Calculated properties

Formula	Symmetry	System	Theory	Remark	⁷³Ge isotropic HF parameter a [MHz]	⁷³Ge dipolar hyperfine constant T (A∥ = a_iso + 2T) [MHz]
germanium-I	-	substitutional tungsten, at the measured lattice, charge -1, spin 1/2, about D2d symmetry, nucleus: Ge with 4 Ge at 2.45 Å, 6.18 Å from the atom with the most spin, mean of 8 alike	r2SCAN on HSE06 geometries	the isotropic part lacks core polarization	0.49	0.07
rutile germanium dioxide	-	aluminum–vacancy defect pair (Al_Ge–V_O), charge 0, spin 1/2, about C2v symmetry, nucleus: Ge with 6 O at 1.87 to 1.91 Å, 3.42 Å from the atom with the most spin, mean of 4 alike	PBEsol on HSE06 geometries	this charge is never the stable one; the isotropic part lacks core polarization	-17.6	-0.27
zinc-blende SiGe	F-43m	Pd on Si's site, an ordered alloy, charge +1, spin 1/2, about C3v symmetry, nucleus: Ge with 3 Si at 2.39 to 2.42 Å and 1 Pd at 2.45 Å, 4.06 Å from the atom with the most spin, mean of 3 alike	PBEsol on HSE06 geometries	sensitive to the k-mesh; rough, as it's sensitive to the k-mesh; the isotropic part lacks core polarization	-4.62	-1.45